We ran r²SCAN on Cl on N's site in InAl7N8 (Cm) (an ordered alloy, on the 2a site with 4 Al neighbours at a mean 1.94 Å) and found that its nearest-neighbour Cl–Al distance, charge state +2 is 2.32 angstrom and its displacement of Cl from the lattice site in charge state +2 is 0.06 angstrom.